First-principles data

According to r2SCAN, LaZn3Si2 [No. 191] (initial space group P6/mmm) has a density of states within about 0.4 eV of the Fermi energy of 0.421 states/eV per atom. According to PBEsol, NiMn [P4/mmm] (remark: doubtful: the run may have ended in a false, metastable or unconverged electronic or spin state) has a density of states within about 0.4 eV of the Fermi energy of 0.963 states/eV per atom and a maximum site-projected spin moment of 2.629 Bohr magnetons. At the rSCAN level, VTaGe4 [No. 26] (+2% axial strain along [001] at fixed cross-section) shows a density of states within about 0.4 eV of the Fermi energy of 0.544 states/eV per atom. At the PBEsol level, ZrWMo4N6 [No. 156] (uniaxial strain ε = -2.4% along [1-100]) shows a density of states within about 0.4 eV of the Fermi energy of 0.415 states/eV per atom, an energy relative to the unstrained structure of 9.216 meV per atom and a uniaxial normal stress (compression negative) of -12.02 GPa.